Calculated properties

Crystal & Space group & Case & Theory & (0/−) thermodynamic transition level above the valence band edge [eV] & (0/−) thermodynamic transition level below the conduction band edge [eV] \\
\hline
ordered W0.5Mo0.5S2 & Amm2, No. 38 & N_S center, site 4e at 0.5 0.12 0.83 & r2SCAN+rVV10 with HSE06 band edges & 0.10 & 1.43 \\